First-principles data

At the r2SCAN + spin-orbit coupling + Boltzmann transport with a constant mean free path level, TiNiSi-type LaPdSn (r²SCAN geometry, b < a < c setting) (remark: not checked against measurements) shows a relative resistivity change in a transverse magnetic field (orbital effect, averaged over three axes, B times mean free path of 100 T nm) of 3.8 %, a relative resistivity change in a transverse magnetic field (orbital effect, averaged over three axes, B times mean free path of 1000 T nm) of 82 %, a longitudinal orbital MR (three-axis average, field × mean free path = 100 T nm) of 1.2 % and a longitudinal orbital MR (three-axis average, field × mean free path = 1000 T nm) of 17 %. According to HSE06 on r2SCAN geometries, an O atom (bonded to 3 Ga; 3.38 Å from the defect) at an O vacancy (charge +2; the missing O was bonded to 1 In and 2 Ga; nearest metals Ga at 2.0 Å, In at 2.4 Å, Ga at 2.5 Å, Ga at 3.4 Å and Ga at 3.7 Å) in amorphous In-Ga oxide (In:Ga = 1:5) (remark: such values missed their lab check; a learned potential made the glass; the structure isn't a minimum in HSE06; includes a lasting rearrangement of the glass) has an oxygen-17 quadrupolar coupling C_Q of 6.04 MHz.